Simulation summary

Compound; Symmetry; System; Theory; d_min(W–W) [angstrom]
Sc6WSi7; C2/c; far configuration; r2SCAN; 4.954